Computed values

compound & symmetry & case & theory & remark & result & measured \\
\hline
B12 La1 Lu1 & Fm-3m, No. 225 & - & r2SCAN & - & formation energy -0.48 eV per atom & - \\
ordered BiSbS0.5TeSe1.5 & Cm, No. 8 & - & rVV10 & doubtful: it includes the strain energy of another functional's geometry & energy of mixing from Bi2Sb2STe5 and Bi2Sb2SSe5 in the C2/m structure -9.795 meV/atom & - \\
ordered W0.5Mo0.5Se0.5Te1.5 & C2/m, No. 12 & - & PBEsol & doubtful: it includes the strain energy of another functional's geometry & formation energy -0.30 eV per atom & - \\
Al & - & Pb substitutional, 6.25% Pb doping & PBE & - & lattice constant a 4.137 Å; mean distance from the doped site to its 12 nearest neighbours 3.024 Å; change in volume per atom 7.165 % & - \\
Li2Ag2Sn2Sb3As & Fmm2 & - & PBE & - & volume 27.2 Å³ per atom & - \\
InGaS2 & P63mc & - & PET-MAD-S 1.6+D3(BJ) (machine-learned potential) & - & elastic constant C44 11.01 GPa & - \\
Li4 O1 S3 & P3m1, No. 156 & - & r2SCAN & - & mean electron effective mass 0.57 electron masses & - \\
In5GaSe5S & Cm & sheet, 2 layers & PBE+D3(BJ) & - & hole mass (harmonic mean over directions) 2.358 m_e & - \\
Al3 As2 P1 & I-4m2, No. 119 & - & PBE & - & calculated widest gap near the Fermi level 1.471 eV; calculated gap between filled and empty levels 1.471 eV & - \\
BaSrTiSnO6 & I-4 & - & PBE & - & mean electron effective mass 0.57 electron masses & - \\
Al6AsP2Sb3 & P31m & - & SevenNet-0+D3(BJ) (machine-learned potential) & - & volume 24.6 Å³ per atom & - \\
Pt1 S2 & P-3m1, No. 164 & two-dimensional crystal, 3-layer & r2SCAN+rVV10 & - & electron affinity 4.95 eV & - \\
Al1 As1 (110) & - & film thickness 10.0 Å & HSE06 & - & ionization potential 5.80 eV & Al1 As1 (F-43m): ionisation energy 6 eV \\
zinc-blende MgTe & - & substitutional Sb on the Mg site, 12.5% Sb doping & PBE & doubtful: the moment doesn't fit the electron count, so bands are partly filled on this k-mesh & net spin moment of the cell 0.876 μB; largest spin moment on one atom 0.222 μB & - \\
Hf1 S1 Se1 & P-3m1, No. 164 & substitutional I on the S site, 1/8 substitution & HSE06 & doubtful & net spin moment of the cell 0.499 μB; largest spin moment on one atom 0.063 μB & - \\
TaMoN2 & P-3m1 & (10-10) surface, 7.5 Å film & PBE+rVV10L & doubtful: it includes the strain energy of another functional's geometry & surface energy 2.43 J/m² & - \\